First-principles data

Within HSE06, Ag₄SnGe₃P₄H₁₂I₈Br₄ (space group P1) is found to have an energy of formation of -0.31 eV per atom.

the (110) cubic antiperovskite Ca₃SiO surface was studied in r2SCAN+rVV10 (remark: may be polar), where its surface energy equals 1.63 J/m².